First-principles data

Q: What does optB88-vdW give for YScCS (R3m) (remark: doubtful: it includes the strain energy of another functional's geometry)?
A: The E_form is -1.52 eV atom⁻¹.

Q: What does HSE give for hexagonal intermetallic LaAuZn (P-6m2, no. 187)?
A: The calculated energy gap is 0.00 eV.

Q: What does r²SCAN give for rhombohedral Ga7As4Sb3 (R3m, no. 160)?
A: The frequency of the lowest Γ-point optical mode (negative values denote imaginary frequencies) is 31.11 cm⁻¹.

Task: estimate the DFT-LDA result for chalcopyrite CuBS2.
Answer: E_form -0.51 eV atom⁻¹

Task: estimate the MACE-MPA-0 (machine-learned potential) result for cubic intermetallic LiLuPdSn (F-43m, no. 216).
Answer: frequency of the lowest Γ-point optical mode (negative values denote imaginary frequencies) 120.0 cm⁻¹

Q: What does r²SCAN give for Be4Si3CN8 (C2) (-3.6% uniaxial strain along [001], other dimensions held)?
A: The mean distance to the closest neighbouring atom is 1.609 Å, the shortest bond length from Be to its first coordination sphere is 1.602 Å and the longest Be bond length in the first coordination shell is 1.873 Å.

Q: What does DFT-LDA give for CoRh2Pd (I-4m2) (remark: doubtful: it includes the strain energy of another functional's geometry)?
A: The E_form is 0.17 eV atom⁻¹.

Q: What does r²SCAN give for rhombohedral Zr2GeC (R3m, no. 160) (remark: without LO-TO splitting)?
A: The top zone-centre optical mode is 557 cm⁻¹.

Task: estimate the GGA-PBEsol result for trigonal calcium cadmium copper arsenide (Ca3Cd2Cu2As4) (P-3m1, no. 164) (fixed Ca3Mg2Cu2As4 cell) (remark: without LO-TO splitting).
Answer: top zone-centre optical mode 240 cm⁻¹

Q: What does r²SCAN give for Ga2Al2N3As (Pmm2)?
A: The a is 3.349 Å, the lattice constant b is 3.371 Å, the unit cell dimension c is 9.389 Å, the crystallographic density Dx is 4.862 g/cc and the mean distance to the closest neighbouring atom is 1.999 Å.

Experiment gives BP (zinc blende, F-43m) a band gap of 2.0 eV.
Task: estimate the B1WC result for BP (R-3m).
Answer: calculated energy gap 1.57 eV

Task: estimate the r²SCAN+D3(BJ)-ATM result for monoclinic magnesium vanadium bromide (MgVBr4) (P2/m, no. 10).
Answer: cell volume per atom 26.2 Å^3/atom

Q: What does r²SCAN-L give for hexagonal V4B2SnGe (P-6m2, no. 187)?
A: The density of electronic states g(E) within roughly 0.2 eV on either side of the Fermi level is 0.706 states/eV per atom.

Task: estimate the HSE result for tetragonal LaPd2GeSi (I4mm, no. 107).
Answer: cell volume per atom 18.8 Å^3/atom

Task: estimate the GGA-PBEsol result for RbLi2H3 (Immm).
Answer: E_form -0.33 eV atom⁻¹

Task: estimate the GGA-PBEsol result for Sr5Se4Te (Immm) (+2.4% uniaxial strain along [001]).
Answer: energy relative to the unstrained structure 3.230 meV/atom and uniaxial stress (+ tensile, − compressive) 1.392 GPa

Q: What does DFT-LDA give for tetragonal scandium zinc antimonide (ScZn2Sb) (I4/mmm, no. 139)?
A: The calculated energy gap is 0.00 eV.

Task: estimate the GGA-PBEsol result for tetragonal intermetallic Y2PtAg (P4/mmm, no. 123).
Answer: frequency of the lowest Γ-point optical mode (negative values denote imaginary frequencies) 72.74 cm⁻¹, phonon contribution to the basal-plane electrical resistivity at 300 K 22.14 micro-ohm cm, phonon-limited electrical resistivity ρc at 300 K 23.99 micro-ohm cm, λ 0.593 and electronic MFP λe (T = 300 K) 4.572 nm

Task: estimate the DFT-LDA result for Y3Ir2Au (P4/mmm).
Answer: cell volume per atom 19.9 Å^3/atom

Q: What does MS-B86bl give for CdCuAg4 (C2/m)?
A: The calculated energy gap is 0.00 eV.

Q: What does r²SCAN give for tetragonal KRbH2F4 (I422, no. 97) (at a pressure of 8 GPa)?
A: The static k value is 5.0.

Task: estimate the DD-r²SCANH result for scheelite-type BaWO4 (I41/a) (+3% biaxial strain in the (001) plane).
Answer: calculated lowest direct bandgap 7.936 eV

Q: What does DFT-LDA give for hexagonal calcium copper silicide (CaCu2Si) (P63/mmc, no. 194)?
A: The E_form is -0.35 eV atom⁻¹.

Q: What does r²SCAN give for monoclinic Sr4Mg4SiGe3 (Pm, no. 6) (remark: doubtful: the gap is so narrow that the bands may be inverted)?
A: The direction-averaged hole mass mh (harmonic mean) is 0.253 m₀.